According to r²SCAN+rVV10, Mn2Cu5Ni5 (Pmm2) (1 + 1 superlattice) (remark: not the ground state; doubtful: it includes the strain energy of another functional's geometry) has a formation energy of 0.0 eV/atom. At the HSE level, CaAsH (R3m) shows a formation energy of -0.8 eV/atom. At the GGA-PBEsol level, Pt$_{2}$Cu$_{3}$Au$_{3}$ (P2/m) (superlattice with 1/1 periodicity) shows a formation energy of -0.1 eV/atom. At the SevenNet-l3i5 (machine-learned potential) level, ordered CeSeBr$_{0.5}$Cl$_{0.5}$ (P$\bar{4}$m2) (superlattice with 1/1 periodicity) shows a formation energy of -1.9 eV/atom.